Calculated properties

angelellite (Fe4O3(AsO4)2) (P-1), (1-11) surface, ending in O over FeO, from the bulk band edges
functional: HSE06
IP: 8.65 eV